Simulation summary

## MgBi2O6 in #12
hybrid DFT (HSE06) results
remark: doubtful
hole mass (harmonic mean over directions): 3.069 m_e

## LiMgP in #186
DFT (PBEsol) results
hole mass (harmonic mean over directions): 0.414 m_e
shear modulus (Hill average): 29.92 GPa
Young's modulus (Hill average): 74.53 GPa
elastic constant C11: 107.3 GPa
elastic constant C12: 40.53 GPa

## Ga2ZnGeO6 in #146
r2SCAN+D3(BJ)-ATM results
hole mass (harmonic mean over directions): 2.002 m_e

## Pb5S2Se3 in #166
DFT (r2SCAN) results
remark: doubtful
hole mass (harmonic mean over directions): 0.143 m_e

## MgLu2O4 in #64
DFT (r2SCAN) results
remark: doubtful
hole mass (harmonic mean over directions): 2.183 m_e

## InGa4P2As3 in #160
DFT (r2SCAN) results
hole mass (harmonic mean over directions): 0.153 m_e

## Y4Al3GaO12 in #2
HISS results
hole mass (harmonic mean over directions): 1.083 m_e
highest zone-centre vibration of the computed cell: 754.6 cm⁻¹
energy of mixing from YGaO3 and YAlO3 in the Pnma structure: 4.276 meV/atom

## La3NOSe2 in C2/m
DFT (r2SCAN) results
hole mass (harmonic mean over directions): 1.417 m_e
highest zone-centre vibration of the computed cell: 525.8 cm⁻¹

## CsRbV2N4 in F-43m
HLE16 results
remark: doubtful
hole mass (harmonic mean over directions): 0.309 m_e

## Y2C3N6 in C2/m
DFT (PBEsol) results
remark: doubtful
hole mass (harmonic mean over directions): 1.454 m_e

## Al2Se2S in #8
DFT (LDA) results
remark: doubtful
hole mass (harmonic mean over directions): 0.801 m_e

## SnSi7Ge2 in #8
hybrid DFT (HSE06) results
hole mass (harmonic mean over directions): 0.204 m_e
energy of mixing from SnGe9 and SnSi9 in the Imm2 structure: 10.45 meV/atom

## Sr2CaSbBr2Cl in #123
DFT (PBEsol) results
hole mass (harmonic mean over directions): 0.301 m_e
shear modulus (Hill average): 18.85 GPa
Young's modulus (Hill average): 46.87 GPa
elastic constant C11: 71.67 GPa
elastic constant C12: 7.82 GPa
elastic constant C13: 8.25 GPa

## Cd2Si2P3As in #5
DFT (PBEsol) results
hole mass (harmonic mean over directions): 0.223 m_e
shear modulus (Hill average): 38.13 GPa
Young's modulus (Hill average): 98.49 GPa
Poisson's ratio (Hill average): 0.292
longitudinal speed of sound in a polycrystal: 5.483 km/s

## LiTlS in P3m1
DFT (r2SCAN) results
hole mass (harmonic mean over directions): 0.495 m_e

## Ga5NPAs3 in #8
DFT (r2SCAN) results
remark: doubtful: the gap is so narrow that the bands may be inverted
hole mass (harmonic mean over directions): 0.096 m_e

## AlB4P4Sb in #82
DFT (r2SCAN) results
hole mass (harmonic mean over directions): 0.366 m_e
shear modulus (Hill average): 112.5 GPa
Young's modulus (Hill average): 263.7 GPa
elastic constant C11: 264.6 GPa
elastic constant C12: 57.35 GPa

## ZnCd3Te3Se in #160
DFT (PBEsol) results
hole mass (harmonic mean over directions): 0.180 m_e
shear modulus (Hill average): 16.28 GPa
Young's modulus (Hill average): 43.66 GPa
elastic constant C11: 72.12 GPa
elastic constant C12: 35.74 GPa

## In2Ga2Al3As7 in R3m
r2SCAN+D3(BJ) results
hole mass (harmonic mean over directions): 0.205 m_e

## CaMgBiI in R-3m
DFT (LDA) results
hole mass (harmonic mean over directions): 0.301 m_e

## CsRbTlInTe2 in #6
DFT (r2SCAN) results
hole mass (harmonic mean over directions): 0.955 m_e
highest zone-centre vibration of the computed cell: 127.2 cm⁻¹
energy of mixing from Cs2TlInTe2 and Rb2TlInTe2 in the Pm structure: -1.867 meV/atom

## Sc6YGaO12 in #148
r2SCAN+D3(BJ) results
hole mass (harmonic mean over directions): 3.036 m_e
highest zone-centre vibration of the computed cell: 659.5 cm⁻¹
energy of mixing from Sc3YO6 and Sc3GaO6 in the R-3 structure: -20.12 meV/atom

## NaTaOCl4 in #5
MS-PBEl results
remark: doubtful
hole mass (harmonic mean over directions): 2.073 m_e

## AgNaSn2I6 in #146
DFT (PBEsol) results
hole mass (harmonic mean over directions): 0.356 m_e
shear modulus (Hill average): 5.61 GPa
Young's modulus (Hill average): 15.44 GPa
elastic constant C11: 25.11 GPa
elastic constant C12: 15.68 GPa